Simulation summary

- ordered W0.25Mo0.75O3 [Pm]: PBE+rVV10L electron effective mass m* 0.95 m_e
- Br2Fe, isolated sheet, biaxially strained in plane by +1%: MACE-MPA-0 (machine-learned potential) (remark: without LO-TO splitting) top zone-centre optical mode 195 cm-1
- Au2Mn [I4/mmm]: DFT-LDA net magnetic moment μ 1.3 μB/atom [measured: saturation moment per atom 1.16 μB (in a saturating field, field-induced ferromagnetic state, above 20 kOe)]
- MoPtNi [Imm2], -2% uniaxial strain along [001]: DFT (PBEsol) a-axis lattice constant 2.695 Å, unit-cell parameter b 3.806 Å, c 7.822 Å, theoretical density 14.48 g/cc, average nearest-neighbor distance ⟨d_NN⟩ 2.586 Å, smallest first-neighbour distance of platinum 2.581 Å
- AlGaInN3 [P3m1], at 3 gigapascals: DFT (PBEsol) theoretical E_g 0.8 eV
- ordered MoS1.5Se0.5, isolated sheet: PBE0@PBE (remark: doubtful) VBM depth below vacuum 6.0 eV
- Lu2InGaO6 [R3]: DFT (PBEsol) Hill shear modulus 68.57 GPa, aggregate Young's modulus Y (VRH) 181.4 GPa, elastic constant C11 292.6 GPa, elastic constant C12 145.5 GPa, elastic constant C13 115.7 GPa
- RuSi2 [Fm-3m]: WC V/N 15 Å³ per atom
- K2Te [Fm-3m]: r2SCAN meta-GGA a-axis lattice constant 8.184 Å, theoretical density 2.494 g/cc, average nearest-neighbor distance ⟨d_NN⟩ 3.544 Å [measured: a = 8.168 Å (antifluorite), density 2.52 g/cm³ (fluorite, pycnometric)]
- ordered Si0.5Sn0.5 [P3m1]: r2SCAN meta-GGA N(E) within ~0.2 eV of E_F 0.150 states/eV per atom
- AlFe3La2Si [P21/c]: DFT (PBE) largest local magnetic moment (spin contribution) 1.960 μB
- GeO8Ti2Zr [I-4m2], using the HfZrTi2O8 cell parameters: AM05 theoretical E_g^dir 1.211 eV
- ordered Hf0.25Zr0.75Se2 [Pmmm]: SevenNet-l3i5 (machine-learned potential) formation energy from the elements -1.1 eV atom⁻¹
- AuN2 [Fmmm]: DFT-LDA V/N 13 Å³ per atom
- Mn2CoPd [P4/mmm]: DFT (PBE) net magnetic moment μ 2.3 μB/atom
- ordered Na0.5Li0.5TaS3 [R32]: PBEsol0 theoretical E_g 1.0 eV
- ReMoO6 [P4/mmm], -1% biaxial strain in the (001) plane: DFT (PBE) N(E) within ~0.2 eV of E_F 0.156 states/eV per atom, E(ε) − E(0) 5.398 meV/atom, average in-plane stress (σ_xx + σ_yy)/2 (tensile > 0) -6.514 GPa
- AlO6Sr2Ta [C2/m], -1.5% strain applied along the [010] axis: PET-OMat-S (machine-learned potential) (remark: doubtful) V/N 12 Å³ per atom
- Hf2Ta5N7 [C2/m], on the lattice of Hf2Ru5N7: r²SCAN+SOC N(E) within ~0.4 eV of E_F 0.338 states/eV per atom
- siderite (CFeO3), using the MnCO3 cell parameters: DFT (PBE) net magnetic moment μ 0.0 μB/atom
- N2NbTi [C2/m], +0.75% strain applied along the [010] axis: rSCAN V/N 10 Å³ per atom
- MgY2H8, sheet: HSEsol VBM depth below vacuum 7.6 eV
- C54 Si2Ti: PW91 N(E) within ~0.2 eV of E_F 0.375 states/eV per atom
- Cd3Na2Te4 [P-43m]: DFT (PBEsol) minimum optical phonon frequency ω_min at the Γ point (imaginary modes negative) 38.27 cm-1